Simulation summary

vdW-DF3-opt1 gives Zr₃S₅Te in P31m a computed bandgap energy of 0.44 eV.
HSE12+SOC gives KAgZrF6 in P312 (at 20 GPa) a computed bandgap energy of 4.89 eV.
DFT-PBEsol predicts that Ga₄N₂AsSb in Pmm2 has a computed bandgap energy of 0.00 eV.
DFT-r2SCAN gives the magnesium lanthanum tin oxide MgLa₂SnO₆ in R3̄ a computed bandgap energy of 4.99 eV.
HSEsol predicts that MgSO4 in I-4 has a computed bandgap energy of 7.49 eV.
evGW@r2SCAN predicts that Be₂Cd₂SSe₃ in P3m1 has a computed bandgap energy of 2.54 eV.
WC predicts that intermetallic Y₂Pt₂Sn in Immm has a computed bandgap energy of 0.00 eV.
HSEsol predicts that intermetallic La₂Rh in R3̄m has a computed bandgap energy of 0.00 eV.